DFT results

ZrCd in P4/nmm, r2SCAN structure / PBEsol + Boltzmann transport with a constant mean free path (remark: the same calculation in r2SCAN missed its lab check) / apparent carrier density from the size of the mean Hall coefficient at 295 K: 2.49 ×10²² cm⁻³ / Hall mobility at 295 K per nm of mean free path: 1.90 cm²/(V s)
orthorhombic ZrCuGe in Pnma, r2SCAN structure, axes b < a < c / r2SCAN + SOC + Boltzmann transport with a constant mean free path (remark: the same calculation in r2SCAN missed its lab check) / apparent carrier density from the size of the mean Hall coefficient at 295 K: 2.35 ×10²² cm⁻³ / Hall mobility at 295 K per nm of mean free path: 1.32 cm²/(V s)
NbRh in P4/mmm, r2SCAN structure / r2SCAN + SOC + Boltzmann transport with a constant mean free path (remark: the same calculation in r2SCAN missed its lab check; the lattice has imaginary phonons at 295 K in one or more functionals) / apparent carrier density from the size of the mean Hall coefficient at 295 K: 8.59 ×10²² cm⁻³ / Hall mobility at 295 K per nm of mean free path: 1.25 cm²/(V s)
delta-zirconium dihydride, r2SCAN structure / LAK + Boltzmann transport with a constant mean free path (remark: the same calculation in r2SCAN missed its lab check; the lattice has imaginary phonons at 295 K in one or more functionals) / apparent carrier density from the size of the mean Hall coefficient at 295 K: 3.83 ×10²² cm⁻³ / Hall mobility at 295 K per nm of mean free path: 1.20 cm²/(V s)
tetragonal Ca2Au2Pb in P4/mbm, r2SCAN structure / PBEsol + Boltzmann transport with a constant mean free path (remark: the same calculation in r2SCAN missed its lab check; the mean Hall coefficient's sign depends on the scattering that is assumed) / apparent carrier density from the size of the mean Hall coefficient at 295 K: 24.0 ×10²² cm⁻³ / Hall mobility at 295 K per nm of mean free path: 0.162 cm²/(V s)
orthorhombic YPdSi in Pmmn, r2SCAN structure, axes a < c < b / r2SCAN + Boltzmann transport with a constant mean free path (remark: this method missed its lab check; so anisotropic that a polycrystal's value can lie far from the mean) / apparent carrier density from the size of the mean Hall coefficient at 295 K: 1.54 ×10²² cm⁻³ / Hall mobility at 295 K per nm of mean free path: 1.58 cm²/(V s)
cubic SrPtSi in P2_13, r2SCAN structure / HSE06 + Boltzmann transport with a constant mean free path (remark: the same calculation in r2SCAN missed its lab check) / apparent carrier density from the size of the mean Hall coefficient at 295 K: 0.541 ×10²² cm⁻³ / Hall mobility at 295 K per nm of mean free path: 2.79 cm²/(V s)
tetragonal TaPd in P4/nmm, r2SCAN structure / r2SCAN + Boltzmann transport with a constant mean free path (remark: this method missed its lab check; so anisotropic that a polycrystal's value can lie far from the mean) / apparent carrier density from the size of the mean Hall coefficient at 295 K: 55.4 ×10²² cm⁻³ / Hall mobility at 295 K per nm of mean free path: 0.0933 cm²/(V s)
alpha-ThSi2-type lanthanum digermanide, r2SCAN structure / HSE06 + Boltzmann transport with a constant mean free path (remark: the same calculation in r2SCAN missed its lab check) / apparent carrier density from the size of the mean Hall coefficient at 295 K: 1.01 ×10²² cm⁻³ / Hall mobility at 295 K per nm of mean free path: 3.31 cm²/(V s)
tetragonal LaRuGe3 in I4mm, r2SCAN structure / r2SCAN + Boltzmann transport with a constant mean free path (remark: this method missed its lab check; the bands' parts of the mean Hall coefficient nearly cancel, so unequal scattering could change even its sign) / apparent carrier density from the size of the mean Hall coefficient at 295 K: 10.3 ×10²² cm⁻³ / Hall mobility at 295 K per nm of mean free path: 0.330 cm²/(V s)
tetragonal Nb5GaSn2 in I4/mcm, r2SCAN structure / r2SCAN + SOC + Boltzmann transport with a constant mean free path (remark: the same calculation in r2SCAN missed its lab check) / apparent carrier density from the size of the mean Hall coefficient at 295 K: 2.28 ×10²² cm⁻³ / Hall mobility at 295 K per nm of mean free path: 1.17 cm²/(V s)
rock-salt scandium monoselenide, r2SCAN structure / LAK + Boltzmann transport with a constant mean free path (remark: the same calculation in r2SCAN missed its lab check; the lattice has imaginary phonons at 295 K in one or more functionals) / apparent carrier density from the size of the mean Hall coefficient at 295 K: 3.15 ×10²² cm⁻³ / Hall mobility at 295 K per nm of mean free path: 2.06 cm²/(V s)
cubic YCd3 in Fm-3m, r2SCAN structure / HSE06 + Boltzmann transport with a constant mean free path (remark: the same calculation in r2SCAN missed its lab check) / apparent carrier density from the size of the mean Hall coefficient at 295 K: 1.48 ×10²² cm⁻³ / Hall mobility at 295 K per nm of mean free path: 2.74 cm²/(V s)
TaCoB2 in Pnma, r2SCAN structure, axes b < a < c / PBEsol + Boltzmann transport with a constant mean free path (remark: the same calculation in r2SCAN missed its lab check) / apparent carrier density from the size of the mean Hall coefficient at 295 K: 2.06 ×10²² cm⁻³ / Hall mobility at 295 K per nm of mean free path: 1.12 cm²/(V s)
tetragonal LaRhSi3 in I4mm, r2SCAN structure / PBEsol + Boltzmann transport with a constant mean free path (remark: the same calculation in r2SCAN missed its lab check) / apparent carrier density from the size of the mean Hall coefficient at 295 K: 4.89 ×10²² cm⁻³ / Hall mobility at 295 K per nm of mean free path: 0.738 cm²/(V s)
tetragonal V3B2 in P4/mbm, r2SCAN structure / LAK + Boltzmann transport with a constant mean free path (remark: the same calculation in r2SCAN missed its lab check) / apparent carrier density from the size of the mean Hall coefficient at 295 K: 2.21 ×10²² cm⁻³ / Hall mobility at 295 K per nm of mean free path: 2.00 cm²/(V s)
L12 Pt3Zn, r2SCAN structure / PBEsol + Boltzmann transport with a constant mean free path (remark: the same calculation in r2SCAN missed its lab check) / apparent carrier density from the size of the mean Hall coefficient at 295 K: 11.0 ×10²² cm⁻³ / Hall mobility at 295 K per nm of mean free path: 0.835 cm²/(V s)
Rh2Al9 in P21/c, r2SCAN structure, axes a < b < c / r2SCAN + SOC + Boltzmann transport with a constant mean free path (remark: the same calculation in r2SCAN missed its lab check) / apparent carrier density from the size of the mean Hall coefficient at 295 K: 1.34 ×10²² cm⁻³ / Hall mobility at 295 K per nm of mean free path: 1.81 cm²/(V s)
monoclinic Lu5Ir2 in C2/c, r2SCAN structure, axes b < c < a / LAK + Boltzmann transport with a constant mean free path (remark: the same calculation in r2SCAN missed its lab check) / apparent carrier density from the size of the mean Hall coefficient at 295 K: 0.928 ×10²² cm⁻³ / Hall mobility at 295 K per nm of mean free path: 2.06 cm²/(V s)
LiNi2Si in Fm-3m, r2SCAN structure / PBEsol + Boltzmann transport with a constant mean free path (remark: the same calculation in r2SCAN missed its lab check) / apparent carrier density from the size of the mean Hall coefficient at 295 K: 57.2 ×10²² cm⁻³ / Hall mobility at 295 K per nm of mean free path: 0.174 cm²/(V s)
KNa2 in P63/mmc, r2SCAN structure / r2SCAN + Boltzmann transport with a constant mean free path (remark: this method missed its lab check; a lower, magnetic state may exist; the bands' parts of the mean Hall coefficient nearly cancel, so unequal scattering could change even its sign) / apparent carrier density from the size of the mean Hall coefficient at 295 K: 2.01 ×10²² cm⁻³ / Hall mobility at 295 K per nm of mean free path: 1.35 cm²/(V s)
RhSi in P21/c, r2SCAN structure, axes a < b < c / r2SCAN + SOC + Boltzmann transport with a constant mean free path (remark: the same calculation in r2SCAN missed its lab check) / apparent carrier density from the size of the mean Hall coefficient at 295 K: 0.693 ×10²² cm⁻³ / Hall mobility at 295 K per nm of mean free path: 0.914 cm²/(V s)
Hf2CuSi4 in Cmcm, r2SCAN structure, axes c < a < b / LAK + Boltzmann transport with a constant mean free path (remark: the same calculation in r2SCAN missed its lab check; so anisotropic that a polycrystal's value can lie far from the mean) / apparent carrier density from the size of the mean Hall coefficient at 295 K: 1.00 ×10²² cm⁻³ / Hall mobility at 295 K per nm of mean free path: 2.74 cm²/(V s)
hexagonal YRhIn in P-62m, r2SCAN structure / PBEsol + Boltzmann transport with a constant mean free path (remark: the same calculation in r2SCAN missed its lab check; so anisotropic that a polycrystal's value can lie far from the mean) / apparent carrier density from the size of the mean Hall coefficient at 295 K: 3.14 ×10²² cm⁻³ / Hall mobility at 295 K per nm of mean free path: 1.11 cm²/(V s)
LaPd2Al3 in P6/mmm, r2SCAN structure / r2SCAN + SOC + Boltzmann transport with a constant mean free path (remark: the same calculation in r2SCAN missed its lab check) / apparent carrier density from the size of the mean Hall coefficient at 295 K: 9.63 ×10²² cm⁻³ / Hall mobility at 295 K per nm of mean free path: 0.539 cm²/(V s)
cubic BaIrP in P2_13, r2SCAN structure / r2SCAN + SOC + Boltzmann transport with a constant mean free path (remark: the same calculation in r2SCAN missed its lab check) / apparent carrier density from the size of the mean Hall coefficient at 295 K: 0.686 ×10²² cm⁻³ / Hall mobility at 295 K per nm of mean free path: 2.22 cm²/(V s)
orthorhombic YPdGa in Pnma, r2SCAN structure, axes b < a < c / LAK + Boltzmann transport with a constant mean free path (remark: the same calculation in r2SCAN missed its lab check) / apparent carrier density from the size of the mean Hall coefficient at 295 K: 3.45 ×10²² cm⁻³ / Hall mobility at 295 K per nm of mean free path: 1.12 cm²/(V s)
Re2SbO6 in C2/c, r2SCAN structure, axes b < c < a / HSE06 + Boltzmann transport with a constant mean free path (remark: the same calculation in r2SCAN missed its lab check; so anisotropic that a polycrystal's value can lie far from the mean; numerically unsure, as it hardly conducts in one direction) / apparent carrier density from the size of the mean Hall coefficient at 295 K: 1.20 ×10²² cm⁻³
rhombohedral Zr3O in R32, r2SCAN structure / r2SCAN + SOC + Boltzmann transport with a constant mean free path (remark: the same calculation in r2SCAN missed its lab check; so anisotropic that a polycrystal's value can lie far from the mean) / apparent carrier density from the size of the mean Hall coefficient at 295 K: 1.75 ×10²² cm⁻³ / Hall mobility at 295 K per nm of mean free path: 0.843 cm²/(V s)
cubic Sc4Ir7Ge6 in Im-3m, r2SCAN structure / r2SCAN + SOC + Boltzmann transport with a constant mean free path (remark: the same calculation in r2SCAN missed its lab check) / apparent carrier density from the size of the mean Hall coefficient at 295 K: 31.0 ×10²² cm⁻³ / Hall mobility at 295 K per nm of mean free path: 0.0787 cm²/(V s)
YRh2Si in P63/mmc, r2SCAN structure / r2SCAN + SOC + Boltzmann transport with a constant mean free path (remark: the same calculation in r2SCAN missed its lab check; so anisotropic that a polycrystal's value can lie far from the mean) / apparent carrier density from the size of the mean Hall coefficient at 295 K: 1.25 ×10²² cm⁻³ / Hall mobility at 295 K per nm of mean free path: 1.86 cm²/(V s)
orthorhombic LaPt in Cmcm, r2SCAN structure, axes a < c < b / LAK + Boltzmann transport with a constant mean free path (remark: the same calculation in r2SCAN missed its lab check) / apparent carrier density from the size of the mean Hall coefficient at 295 K: 5.95 ×10²² cm⁻³ / Hall mobility at 295 K per nm of mean free path: 0.947 cm²/(V s)